First-principles data

| crystal | case | method | remark | result |
|---|---|---|---|---|
| amorphous In-Ga-Zn-O (In:Ga:Zn = 1:3:6) | O atom (bonded to 1 In and 3 Zn at 1.93 to 2.21 Å), defect-free, quenched sample 3 | r2SCAN with semicore states | such values missed their lab check; a learned potential made the glass | quadrupole coupling C_Q of ¹⁷O 2.30 MHz |
| amorphous In-Ga-Zn-O (In:Ga:Zn = 1:3:2) | O atom (bonded to 2 Ga and 1 Zn at 1.83 to 1.94 Å), defect-free, quenched sample 7 | DFT (r2SCAN) | such values missed their lab check; a learned potential made the glass | quadrupole coupling C_Q of ¹⁷O 5.68 MHz; field-gradient asymmetry η 0.34 |
| amorphous In-Ga-Zn-O (In:Ga:Zn = 5:1:6) | O atom (of a hydroxyl; neighbours Zn at 2.10 Å (which has 4 O), In at 2.28 Å (5 O), In at 2.36 Å (6 O); H at 0.998 Å; 1.0 Å from the defect) at interstitial H (charge +1; as a hydroxyl; nearest metals Zn at 2.5 Å, In at 2.6 Å, In at 2.7 Å, In at 3.1 Å and Ga at 3.2 Å) | LAK on r2SCAN geometries | such values missed their lab check; a learned potential made the glass | quadrupole coupling C_Q of ¹⁷O -4.24 MHz; field-gradient asymmetry η 0.46 |
| amorphous Ga₂O₃ (a-Ga₂O₃) | O atom (bonded to 3 Ga; 3.72 Å from the defect) at an O vacancy holding two H (charge +2; as one H on metal and a hydroxyl; the missing O was bonded to 3 Ga; nearest metals Ga at 1.8 Å, Ga at 1.9 Å, Ga at 2.2 Å, Ga at 2.8 Å and Ga at 2.9 Å) | DFT (r2SCAN) | such values missed their lab check; a learned potential made the glass | quadrupole coupling C_Q of ¹⁷O 4.80 MHz; field-gradient asymmetry η 0.36 |
| amorphous In-Ga-Zn-O (In:Ga:Zn = 1:1:2) | O atom (bonded to 2 In and 2 Zn at 2.03 to 2.12 Å), defect-free, quenched sample 6 | HSE06 on r2SCAN geometries | such values missed their lab check; a learned potential made the glass | quadrupole coupling C_Q of ¹⁷O -3.50 MHz |
| amorphous InGaZnO4 (cooled at 270 K/ps) | O atom (bonded to 2 In and 1 Ga; to 2 In, 1 Ga and 1 Zn without the defect; 3.05 Å from the defect) at interstitial H (charge -1; as a hydroxyl; nearest metals Zn at 2.5 Å, Ga at 2.8 Å, In at 2.9 Å, Zn at 3.0 Å and Ga at 3.1 Å) | LAK on r2SCAN geometries | such values missed their lab check; a learned potential made the glass; metals trap two of the electrons, and in HSE06 such forms are almost never as stable as charge +1; includes a lasting rearrangement of the glass | quadrupole coupling C_Q of ¹⁷O -3.51 MHz |
| amorphous In-Ga-Zn oxide (In:Ga:Zn = 4:2:3) | O atom (bonded to 1 In, 1 Ga and 2 Zn; 2.71 Å from the defect) at an O vacancy holding two H (charge 0; as two H on metals; the missing O was bonded to 2 In and 2 Ga; nearest metals Ga at 1.7 Å, Ga at 2.2 Å, In at 2.4 Å, In at 2.4 Å and Zn at 3.6 Å) | LAK on r2SCAN geometries | such values missed their lab check; a learned potential made the glass | quadrupole coupling C_Q of ¹⁷O -1.70 MHz |
| amorphous In-Ga-Zn-O (In:Ga:Zn = 3:2:1) | O atom (bonded to 1 In and 2 Ga at 1.85 to 2.20 Å), defect-free, quenched sample 2 | DFT (r2SCAN) | such values missed their lab check; a learned potential made the glass | quadrupole coupling C_Q of ¹⁷O 6.05 MHz; field-gradient asymmetry η 0.26 |
| amorphous In-Ga-Zn-O (In:Ga:Zn = 2:1:2) | O atom (bonded to 1 In, 1 Ga and 1 Zn; 3.34 Å from the defect) at interstitial H (charge -1; as a hydroxyl; nearest metals Ga at 2.3 Å, In at 2.4 Å, Zn at 2.7 Å, In at 2.7 Å and Zn at 2.8 Å) | HSE06 on r2SCAN geometries | such values missed their lab check; a learned potential made the glass; it may ionize in a larger cell; metals trap two of the electrons, and in HSE06 such forms are almost never as stable as charge +1 | quadrupole coupling C_Q of ¹⁷O -5.85 MHz |
| amorphous In-Ga-Zn oxide (In:Ga:Zn = 2:2:1) | O atom (bonded to 3 In and 1 Zn at 2.06 to 2.29 Å), defect-free, quenched sample 3 | HSE06 on r2SCAN geometries | such values missed their lab check; a learned potential made the glass | quadrupole coupling C_Q of ¹⁷O 2.05 MHz |
| amorphous In-Ga oxide (In:Ga = 3:1) | O atom (bonded to 3 In and 1 Ga; 3.27 Å from the defect) at interstitial H (charge +1; as a hydroxyl; nearest metals In at 2.6 Å, In at 2.6 Å, Ga at 2.8 Å, In at 2.8 Å and In at 3.2 Å) | DFT (r2SCAN) | such values missed their lab check; a learned potential made the glass; includes a lasting rearrangement of the glass | quadrupole coupling C_Q of ¹⁷O -2.03 MHz; field-gradient asymmetry η 0.88 |
| amorphous ternary oxide containing gallium and zinc in a mole ratio of 5 to 1 | O atom (bonded to 1 Ga and 2 Zn; to 1 Ga and 3 Zn without the defect; 3.02 Å from the defect) at an O vacancy holding one H (charge +1; as H on metal; the missing O was bonded to 2 Ga and 2 Zn; nearest metals Ga at 1.9 Å, Zn at 2.0 Å, Zn at 2.3 Å, Ga at 2.4 Å and Ga at 3.2 Å) | DFT (r2SCAN) | such values missed their lab check; a learned potential made the glass | quadrupole coupling C_Q of ¹⁷O 4.48 MHz; field-gradient asymmetry η 0.61 |
| amorphous ternary oxide containing indium and zinc in a mole ratio of 1 to 1 | O atom (bonded to 3 In and 1 Zn; 3.67 Å from the defect) at an O vacancy holding one H (charge -1; as H on metal; the missing O was bonded to 1 In and 3 Zn; nearest metals Zn at 1.8 Å, Zn at 2.1 Å, In at 2.2 Å, Zn at 2.4 Å and Zn at 3.3 Å) | HSE06 on r2SCAN geometries | such values missed their lab check; a learned potential made the glass; it may ionize in a larger cell; metals trap two of the electrons, and in HSE06 such forms are almost never as stable as charge +1 | quadrupole coupling C_Q of ¹⁷O 2.90 MHz |
| amorphous In-Ga-Zn-O (In:Ga:Zn = 1:1:4) | O atom (bonded to 1 In, 1 Ga and 1 Zn at 1.81 to 2.15 Å), defect-free, quenched sample 3 | HSE06 on r2SCAN geometries | such values missed their lab check; a learned potential made the glass | quadrupole coupling C_Q of ¹⁷O 5.02 MHz |
| amorphous In-Ga oxide (In:Ga = 1:2) | O atom (bonded to 3 Ga; 2.50 Å from the defect) at an O vacancy holding two H (charge 0; as two H on metals; the missing O was bonded to 4 Ga; nearest metals Ga at 1.6 Å, Ga at 2.1 Å, Ga at 2.3 Å, Ga at 2.3 Å and Ga at 3.2 Å) | DFT (r2SCAN) | such values missed their lab check; a learned potential made the glass | quadrupole coupling C_Q of ¹⁷O 6.01 MHz; field-gradient asymmetry η 0.06 |
| amorphous In-Ga-Zn-O (In:Ga:Zn = 2:1:3) | O atom (bonded to 2 In, 1 Ga and 1 Zn; to 1 Ga and 2 Zn without the defect; 3.49 Å from the defect) at an O vacancy (charge 0; the missing O was bonded to 1 In, 1 Ga and 2 Zn; nearest metals Ga at 1.7 Å, In at 1.9 Å, Zn at 2.0 Å, Zn at 2.6 Å and Ga at 2.8 Å) | DFT (r2SCAN) | such values missed their lab check; a learned potential made the glass; it may ionize in a larger cell | quadrupole coupling C_Q of ¹⁷O -2.46 MHz; field-gradient asymmetry η 0.24 |
| amorphous In-Ga-Zn-O (In:Ga:Zn = 1:4:1) | O atom (bonded to 1 In, 2 Ga and 1 Zn; 3.95 Å from the defect) at interstitial H (charge +1; as a hydroxyl; nearest metals In at 2.5 Å, In at 2.7 Å, Ga at 3.0 Å, In at 3.2 Å and In at 3.3 Å) | HSE06 on r2SCAN geometries | such values missed their lab check; a learned potential made the glass | quadrupole coupling C_Q of ¹⁷O 2.37 MHz |
| amorphous ternary oxide containing indium and zinc in a mole ratio of 1 to 3 | O atom (bonded to 4 Zn at 1.94 to 2.07 Å), defect-free, quenched sample 2 | LAK on r2SCAN geometries | such values missed their lab check; a learned potential made the glass | quadrupole coupling C_Q of ¹⁷O -3.46 MHz |
| amorphous In-Ga-Zn oxide (In:Ga:Zn = 4:1:1) | O atom (bonded to 3 In and 1 Ga; 3.94 Å from the defect) at interstitial H (charge -1; as a hydroxyl; nearest metals In at 2.3 Å, Zn at 2.4 Å, In at 2.5 Å, Zn at 2.5 Å and In at 2.7 Å) | DFT (r2SCAN) | such values missed their lab check; a learned potential made the glass; it may ionize in a larger cell; metals trap two of the electrons, and in HSE06 such forms are almost never as stable as charge +1; the sign means little, as η is near 1 | quadrupole coupling C_Q of ¹⁷O -2.04 MHz; field-gradient asymmetry η 0.91 |
| amorphous ternary oxide containing indium and gallium in a mole ratio of 1 to 1 | O atom (bonded to 1 In and 2 Ga; to 2 In and 2 Ga without the defect; 2.78 Å from the defect) at an O vacancy holding one H (charge -1; as H on metal; the missing O was bonded to 1 In and 2 Ga; nearest metals In at 1.5 Å, Ga at 1.7 Å, Ga at 2.7 Å, Ga at 3.5 Å and In at 3.7 Å) | LAK on r2SCAN geometries | such values missed their lab check; a learned potential made the glass; metals trap two of the electrons, and in HSE06 such forms are almost never as stable as charge +1 | quadrupole coupling C_Q of ¹⁷O 5.76 MHz |
| amorphous In-Ga-Zn-O (In:Ga:Zn = 2:1:1) | O atom (bonded to 2 In, 1 Ga and 1 Zn; 2.99 Å from the defect) at interstitial H (charge +1; as a hydroxyl; nearest metals Ga at 2.5 Å, Zn at 2.6 Å, In at 2.7 Å, Zn at 2.8 Å and In at 3.0 Å) | HSE06 on r2SCAN geometries | such values missed their lab check; a learned potential made the glass; includes a lasting rearrangement of the glass | quadrupole coupling C_Q of ¹⁷O 2.51 MHz |
| amorphous In-Ga oxide (In:Ga = 1:5) | O atom (bonded to 3 Ga; 2.87 Å from the defect) at an O vacancy (charge 0; the missing O was bonded to 4 Ga; nearest metals Ga at 1.3 Å, Ga at 1.6 Å, Ga at 2.3 Å, Ga at 2.3 Å and Ga at 3.4 Å) | DFT (r2SCAN) | such values missed their lab check; a learned potential made the glass | quadrupole coupling C_Q of ¹⁷O 4.88 MHz; field-gradient asymmetry η 0.38 |
| amorphous In-Ga-Zn-O (In:Ga:Zn = 3:1:1) | O atom (bonded to 3 In and 1 Ga; 2.86 Å from the defect) at an O vacancy holding one H (charge +1; as H on metal; the missing O was bonded to 2 In and 1 Ga; nearest metals Ga at 1.6 Å, In at 2.2 Å, In at 2.6 Å, In at 3.2 Å and In at 3.6 Å) | DFT (r2SCAN) | such values missed their lab check; a learned potential made the glass | quadrupole coupling C_Q of ¹⁷O -1.86 MHz; field-gradient asymmetry η 0.25 |
| amorphous In-Ga-Zn-O (In:Ga:Zn = 2:3:1) | O atom (bonded to 1 In, 1 Ga and 1 Zn at 1.87 to 2.08 Å), defect-free, quenched sample 2 | LAK on r2SCAN geometries | such values missed their lab check; a learned potential made the glass | quadrupole coupling C_Q of ¹⁷O 4.71 MHz |